## AgInSiSe4 (space group I-4)
PET-OMAD-S (machine-learned potential) results
lowest optical-branch frequency at the BZ center (negative for an imaginary mode): 48.29 cm^-1

## Sc3SnO2 (space group P6_3/mmc)
DFT-HSE06 results
lowest optical-branch frequency at the BZ center (negative for an imaginary mode): 54.88 cm^-1

## Rh2Pd2SbAs (space group P4mm)
MACE-MPA-0 (machine-learned potential) results
lowest optical-branch frequency at the BZ center (negative for an imaginary mode): 44.40 cm^-1

## C10H14FeN4O12 (space group P-1)
r2SCAN+rVV10 results
lowest optical-branch frequency at the BZ center (negative for an imaginary mode): 67.26 cm^-1

## RbCuF6 (space group R-3m)
DFT-PBEsol results
lowest optical-branch frequency at the BZ center (negative for an imaginary mode): -45.08 cm^-1

## Fe4PdMn4 (space group I4/mmm)
SevenNet-l3i5 (machine-learned potential) results
lowest optical-branch frequency at the BZ center (negative for an imaginary mode): 106.9 cm^-1

## CaReSb2 (space group P4/nmm)
PET-OMat-S (machine-learned potential) results
lowest optical-branch frequency at the BZ center (negative for an imaginary mode): -70.94 cm^-1

## Mg4Co8Al3Si (space group Pm-3m)
DFT-PBEsol results
lowest optical-branch frequency at the BZ center (negative for an imaginary mode): 140.8 cm^-1

## Hg6S4SeTe (space group P3m1)
PET-OMat-S (machine-learned potential) results
lowest optical-branch frequency at the BZ center (negative for an imaginary mode): 14.74 cm^-1

## Sc2Ni2S7 (space group Fd-3m)
PET-OMAD-S (machine-learned potential) results
lowest optical-branch frequency at the BZ center (negative for an imaginary mode): 75.68 cm^-1

## NaCaP (space group F-43m)
DFT-PBEsol results
lowest optical-branch frequency at the BZ center (negative for an imaginary mode): 202.8 cm^-1
average electronic part of the relative permittivity: 6.080
absorption edge at α = 10 μm⁻¹: 2.161 eV
589 nm reflectivity: 30.39 %
refractive index at 589 nm: 3.415
imaginary part of the refractive index at 589 nm: 0.363

## HfSiC2 (space group P-4m2)
DFT-r2SCAN results
lowest optical-branch frequency at the BZ center (negative for an imaginary mode): 227.6 cm^-1

## BaSr2Sc4O9 (space group R-3m)
MACE-MPA-0 (machine-learned potential) results
lowest optical-branch frequency at the BZ center (negative for an imaginary mode): -169.9 cm^-1

## FrK2Hg3Sb2 (space group R-3m)
PET-MAD-S 1.6 (machine-learned potential) results
lowest optical-branch frequency at the BZ center (negative for an imaginary mode): -31.37 cm^-1

## NiAg (space group Pmma)
DFT-PBEsol results
lowest optical-branch frequency at the BZ center (negative for an imaginary mode): 82.33 cm^-1

## InCu2Sb (space group P4/mmm)
DFT-PBEsol results
lowest optical-branch frequency at the BZ center (negative for an imaginary mode): -43.36 cm^-1

## TaW3Ni2 (space group Cmmm)
MACE-MPA-0 (machine-learned potential) results
lowest optical-branch frequency at the BZ center (negative for an imaginary mode): 48.06 cm^-1

## InSbCl6 (space group C2/m)
PET-MAD-S 1.6 (machine-learned potential) results
lowest optical-branch frequency at the BZ center (negative for an imaginary mode): -58.04 cm^-1

## TiIr2 (space group Pnma)
DFT-PBEsol results
lowest optical-branch frequency at the BZ center (negative for an imaginary mode): 68.84 cm^-1

## SrMnSeO6 (space group P312)
DFT-PBEsol results
lowest optical-branch frequency at the BZ center (negative for an imaginary mode): 127.7 cm^-1

## Mn2FeCoNi2 (space group P3m1)
PET-OMat-S (machine-learned potential) results
lowest optical-branch frequency at the BZ center (negative for an imaginary mode): 147.2 cm^-1

## Ag3C (space group P6322)
PET-OMat-S (machine-learned potential) results
lowest optical-branch frequency at the BZ center (negative for an imaginary mode): 54.96 cm^-1

## W3Se4 (space group P63/m)
DFT-PBEsol results
lowest optical-branch frequency at the BZ center (negative for an imaginary mode): 47.44 cm^-1

## HfZr4N5 (space group I4/mmm)
DFT-PBEsol results
lowest optical-branch frequency at the BZ center (negative for an imaginary mode): 102.5 cm^-1